Calculated properties

According to RPBE//r2SCAN+rVV10, the reaction Hf(NEtMe)4 → C12H31HfN4* + H* (by C-H scission, on the surface's metal atoms; Hf(NEtMe)4 = tetrakis(ethylmethylamido)hafnium) on bare cubic TaN(100), distorted (1.54 nm² cell) (remark: not checked against measurements; a structure isn't fully relaxed; its electronic state is in doubt; the ideal slab's distortion is peculiar to this cell) has a ΔE_rxn (separated reactants → adsorbed products, surface annealed) of -0.15 eV.
At the optB88-vdW//r2SCAN+rVV10 level, the reaction Si-H* + SiH3Cl → Si-Cl* + SiH4 on H/Si0.5Ge0.5(100)-(2×1) (two H per dimer, one on each atom) (1.22 nm² cell) (remark: not checked against measurements; one random arrangement of the alloy) shows a reaction energy to the adsorbed products, relative to the separated reactants of -0.35 eV, a ΔEr for non-interacting reactants going to non-interacting products of -0.14 eV and an energy cost of desorbing the volatile by-product of 0.21 eV.